First-principles data

compound  space group  system  method  remark  result
D513 Ni2Al3(11-20) / 7.4 O atoms per nm² / D513 Ni2Al3(11-20) junction  -  written bottom/top, parallel close-packed rows  GGA-PBEsol  the same calculation in r2SCAN missed its lab check; an idealized interface; a lower structure may exist  work of separation at the weakest cut 2.88 J m-2
potassium interstitial in amorphous Si4O5N2  -  charge +1, Fermi level at the gap centre, ⟨lowest-energy site⟩ averaged over the simulation cells  DD-PBE0 on r2SCAN geometries  not checked against measurements; a learned potential made the glass  solution energy relative to a free K atom -3.05 eV
layered hexagonal (held flat) GaN with Sc on 58.3% of the cation sites  -  stress-free, one quasi-random Sc28Ga20N48 cell  HSE06 on r2SCAN+rVV10 geometries  this method missed its lab check  computed bandgap energy (counting any defect levels) 2.48 eV
rhombohedral Bi2Te3  R-3m  B_i  DD-RSH-CAM  a lower state may be missing; spin-orbit coupling matters here, and is left out; this method missed its lab check  (3+/+) defect level above the top of the valence band 0.37 eV; (3+/+) defect level below the bottom of the conduction band 0.32 eV
ordinary Si-Si bond near the interface between SiO2 and Si(001) (model 3)  -  at a depth of 1.6 Å in the Si from interface 1  TASK  one site in one model; one charge is only metastable; the same calculation in HSE06 missed its lab check  E(+2/+1) − EV, with EV of Si -0.56 eV; E(+2/0) − EV, with EV of Si -1.08 eV; E(+1/0) − EV, with EV of Si -1.60 eV
zinc-blende GaAs  F-43m  Ti on Ga's site, in its lowest form at each charge  r²SCAN  -  ΔV_rel (q = +1, EF = EV) 6.0 Å3; relaxation volume of the defect with charge +1, electron chemical potential at the CBM 23.8 Å3; biaxial strain coefficient of the formation energy ((001) plane, tensile strain positive) in charge state +1, Fermi energy at the valence-band maximum -31 meV/%; formation energy strain slope, uniaxial tension ∥ [110], q = +1, EF − E_VBM = 0 -15 meV/%
bixbyite Dy2O3  -  S_O, chemical potentials referenced to the elemental phases  rev-vdW-DF2 with HSE06 band edges  the guest's 4f shell is frozen; not checked against measurements  defect formation energy E^f for a mid-gap Fermi level 4.04 eV; ground-state defect charge for EF − EV = Eg/2 0.00 e
silver interstitial in amorphous WSi2  -  largest-void insertion with ionic relaxation, mean of the per-site values  r²SCAN  a learned potential made the glass  Bader charge of Ag at rest -0.22 e; Bader volume of Ag at rest 16.4 Å3; magnetic moment of Ag at rest 0.0 Bohr magnetons; separation of the silver atom from its closest neighbor in the relaxed state 2.50 Å
a free-standing (110) film of 6 cation layers cut from tetragonal (P42/nmc) HfO2  -  indexed on a 3.6 × 3.6 × 5.2 Å cell, with 2 × (O replaced by NH) on each face per 26 Å² cell  r2SCAN+rVV10  the same calculation in HSE06 missed its lab check; it may have no barrier to the lower form; sensitive to the arrangement of H; only metastable; the k-mesh can miss a band edge  E_vac − E_VBM(bulk) averaged over both surfaces 6.55 eV
TiBr4 on unpassivated, bare Rh(111)  -  non-dissociative adsorption, θ = 1.01 nm⁻²  r2SCAN+rVV10  partly dissociated, with a bond stretched by over 18%  total Bader charge summed over the adsorbate atoms, net of nuclear charge -0.21 e; adsorption-induced work function change -0.48 eV
c-In2O3  -  H_O, defects of charge +1, ignoring scattering from mobile carriers  HSE06 (partly with r2SCAN force constants) + T-matrix and Boltzmann transport  the same calculation in r2SCAN missed its lab check on dopants that give free carriers; the defect's scattering is probably a little low; rough, as an atom is too loosely held to be harmonic  critical defect density nc for a 10% loss of lattice thermal conductivity (LTC) at 300 K 3.2e+19 cm⁻³; critical defect density nc for a 50% loss of lattice thermal conductivity (LTC) at 300 K 6.2e+20 cm⁻³
dissociation of adsorbed Ru(CH3C(CH)C(CH2)CH3)(CO)3 into adsorbed Ru(CO)3 and adsorbed CH3C(CH)C(CH2)CH3 on Ru(0001)  -  -  harmonic transition-state theory on rev-vdW-DF2  this method missed its lab check on barriers  log10 k_fwd (s⁻¹) at 200 °C 11.8; log10 k_fwd (s⁻¹) at 300 °C 12.0; log10 k_fwd (s⁻¹) at 400 °C 12.1; log10 of the site-normalized backward rate constant in s⁻¹ at unit coverages, 300 °C 7.2
GaMe3 adsorbed on Si0.5Ge0.5(100), with OH on each dimer's Si and H on its Ge, on alternate sides of the row  -  non-dissociative adsorption, θ = 0.82 nm⁻²  r2SCAN+rVV10  one random arrangement of the alloy  substrate deformation energy E_def,sub 0.09 eV; E(adsorbate in adsorbed geometry) − E(relaxed free adsorbate) 0.12 eV; E_int between the deformed adsorbate and surface -1.23 eV; adsorption energy contribution from nonlocal vdW correlation -0.32 eV
a-SiO2 with 4.1 surface OH sites per nm²  -  band of the rock of CH3 bonded to N (mixed with the rock of CH3 bonded to C; the lower in wavenumber of 2 such; 4 modes per cell) at the reacting site before the step O-H* + O-Hf(NEtMe)3* → (O)2Hf(NEtMe)2* + HNEtMe (earlier: Hf(NEtMe)4 binds at O-H and loses NEtMe as HNEtMe), cell area 1.5 nm²  r2SCAN+rVV10  such values missed their lab check in r2SCAN+rVV10; one small patch, and a learned potential made the glass  intensity-weighted average harmonic wavenumber 1117 cm^-1; harmonic wavenumber with deuterium substituted for hydrogen 875 cm^-1
Rh(C2H5)F3 adsorbed on the Al/Rh termination of RhAl(110)  -  -  RPBE//rev-vdW-DF2  the same calculation in rev-vdW-DF2 missed its lab check  formation energy (reference phases: Rh(s), CH4(g), HF(g), H2(g)) 1.30 eV
surface reaction NH3* + Cl* → NH2* + HCl* on the Si-terminated (111) surface of C54 TiSi2  -  -  RPBE//rev-vdW-DF2  not checked against measurements  energy of reaction with all species adsorbed separately 0.61 eV
H–O bond cleavage in adsorbed OH, leaving H* and O*, on TaSi2(10-12) with Si termination  -  -  harmonic transition-state theory on RPBE//rev-vdW-DF2  -  log10 k_fwd (s⁻¹) at 200 °C 5.9; log10 k_fwd (s⁻¹) at 300 °C 7.1; log10 k_fwd (s⁻¹) at 400 °C 8.0
GaN (space group P63mc) doped with 2.7×10²¹ cm⁻³ Mg (6.25% of the Ga sublattice)  -  neutral dopants on a regular lattice, r2SCAN cell of the dopant-free crystal, SOC off  TASK on r2SCAN geometries  the same calculation in HSE06 missed its lab check; the Fermi level is uncertain  upward shift of the absorption onset energy 0.343 eV
the gas-phase dissociation GaMe2(OMe)⁺ → GaMe(OMe)⁺ + CH3  -  -  ωB97M-V//ωB97X-D3(BJ)  not checked against measurements  fragmentation energy at 0 K 0.95 eV
Σ17 (410)[001] symmetric tilt grain boundary in CsCl-type NiAl  -  -  PBEsol + Landauer transport  the same calculation in r2SCAN missed its lab check on pure metals' clean boundaries  specific resistance 0.587 fΩ m²; 1 − T̄ (T̄ = mean electron transmission probability) 37.0 %; ballistic Landauer conductance per unit area 0.6296 ×10¹⁵ S/m²
gaseous BH2(CO)⁺  -  singlet, cation of: carbonyldihydridoboron  ωB97X-D3(BJ)  -  centre-to-ligand B–H distance 1.181 Å; internuclear separation R(B–C) 1.640 Å; ∠C–B–H 114 deg; H–B–H angle 133 deg
the gas-phase reaction InHI2 → InI2 + H  -  -  ωB97M-V//PBE0-D3(BJ)  not checked against measurements  bond dissociation enthalpy at 298 K 270.3 kJ mol⁻¹; Gibbs free energy of reaction at 298 K and 1 bar 236 kJ mol⁻¹; Gibbs free energy of reaction at 500 K and 1 bar 212 kJ mol⁻¹; Gibbs free energy of reaction at 700 K and 1 bar 189 kJ mol⁻¹
amorphous InGaZnO4 of low density (4.75 g/cm³)  -  Ga atom (bonded to 4 O at 1.81 to 1.88 Å), defect-free, quenched sample 3  r2SCAN with semicore states  such values missed their lab check; a learned potential made the glass; the sign means little, as η is near 1  C_Q(⁷¹Ga) -9.6 MHz
the gas-phase dissociation GeOI2 → GeOI + I  -  -  B2GP-PLYP-D3(BJ)//ωB97X-D3(BJ)  not checked against measurements  0 K bond dissociation energy 2.25 eV
Hf0.5Zr0.5O2 in the tetragonal P42/nmc structure with Y replacing 6.25% of the cations, charge-balanced by vacancies on 1.56% of the O sites  -  polar-phase (001) in-plane lattice, ε∥ = 0%, this phase in its lowest-energy epitaxial orientation, single quasirandom Hf15Zr15Y2O63 supercell  r2SCAN+rVV10  not checked against measurements; the tetragonal cell is distorted, and is tetragonal only on average  shortest pseudocubic lattice parameter 5.055 Å; intermediate edge length of the pseudocubic cell 5.095 Å; longest cell edge in the pseudocubic setting 5.262 Å
extra aluminum atom in phosphosilicate glass with a 1:8 P-to-Si ratio  -  EF − E_VBM = Eg/2  DD-PBE0 on r2SCAN geometries  not checked against measurements; the glass is a bond-switching model  thermodynamically stable charge state 1 e
rutile TiO2  P42/mnm  vacancy of O, charge 0, spin 1, about C1 symmetry, nucleus: O with 3 Ti at 1.87 to 2.00 Å, 4.04 Å from the atom with the most spin  DD-PBE0 on HSE06 geometries  the sign means little, as η is near 1  ¹⁷O quadrupole coupling constant -1.23 MHz
cubic BAs  F-43m  Be on B's site  HSE  may be too deep; not checked against measurements  (0/−) defect level above the top of the valence band 0.24 eV; (0/−) defect level below the bottom of the conduction band 1.59 eV
the reaction Ir(Me-amd)(CO)* → Ir(CO)* + Me-amd* on Ir(111)  -  Me-amd: N,N'-dimethylacetamidinate  harmonic transition-state theory on optB88-vdW//rev-vdW-DF2  the same calculation in rev-vdW-DF2 missed its lab check on barriers  log10 k_fwd (s⁻¹) at 200 °C 11.4; log10 k_fwd (s⁻¹) at 300 °C 11.7; log10 k_fwd (s⁻¹) at 400 °C 12.0; log10 of the site-normalized backward rate constant in s⁻¹ at unit coverages, 300 °C 12.1
gas-phase reaction Si2H6 → SiH4 + SiH2  -  -  r2SCAN-D4//ωB97M-V  the same calculation in ωB97M-V missed its lab check on main-group barriers; the saddle lies below the separated products  ΔH‡(298 K), single step 170.3 kJ mol⁻¹
adsorbed W cluster of size n = 4 on Ti(0001)  -  adsorbed without reacting with the surface  r2SCAN+rVV10  this method missed its lab check; the slab's magnetism may be an artefact  energy of the heaped or upright form less the flat-lying form 1.57 eV
gas-phase reaction C2H2 → CHC + H  -  -  PBE0-D3(BJ)  -  reaction enthalpy at 298 K 551.6 kJ mol⁻¹; molar reaction entropy at 298 K, 1 bar 125 J/(mol K)